Q: What does HSE give for Rb6HgS4 (space group P63mc)?
A: The computed band gap is 2.55 eV.

Q: What does HSE give for RbPb2IO6 (space group R3)?
A: The computed band gap is 2.79 eV.

Q: What does HSE give for Rb2Na2BaP2 (space group R-3m)?
A: The computed band gap is 0.70 eV.

Task: estimate the HSE result for strontium selenogallate (space group Cccm).
Answer: computed band gap 2.81 eV

Q: What does r²SCAN give for sodium cuprate(III) (space group Cmcm)?
A: The computed band gap is 0.82 eV.

In experiments on SbI3 (R-3), the band gap is 2.3 eV.
Q: What does HSE give for rhombohedral antimony(III) iodide?
A: The computed band gap is 2.58 eV.

Q: What does DD-r2SCANH with spin-orbit coupling give for NaAg3O2 (space group Ibam)?
A: The computed band gap is 2.07 eV.

Q: What does HSE give for NdZnSbO (space group P4/nmm) (remark: 4f levels left out)?
A: The computed band gap is 0.85 eV.